Calculated properties

We ran r2SCAN molecular dynamics on one impact of a neutral 25 eV H atom on clean Mo(110) (perpendicular impact, aimed 0.87 Å laterally from a surface Mo atom at the very top and 0.84 Å from a deeper Mo atom 2.1 Å beneath the top, 0 K slab) (remark: the slab is thin for this impact; one trajectory, not a mean; leaves out the loss to the electrons, which may be larger) and found that its maximum depth d$_{max}$ of H below the topmost host atom (negative above it) is 10.28 angstrom.
When one impact of a neutral 5 eV H atom on pristine amorphous InGaZnO$_4$ surface (θ$_i$ = 0°, aimed at a spot 0.1 Å from the highest-lying In atom, trajectory line 1.69 Å from O lying at the top and 0.10 Å from In lying 1.2 Å below the top, T = 0 K) is calculated with r2SCAN molecular dynamics (remark: one trajectory, not a mean; a learned potential made the glass), the maximum depth d$_{max}$ of H below the topmost host atom (negative above it) is 0.01 angstrom, the minimum projectile–Ga distance along the trajectory is 3.13 angstrom, the minimum projectile–In distance along the trajectory is 1.18 angstrom, the minimum projectile–O distance along the trajectory is 1.70 angstrom, the peak recoil kinetic energy of any single O atom in the slab is 0.11 eV and the peak recoil kinetic energy of any single In atom in the slab is 0.17 eV.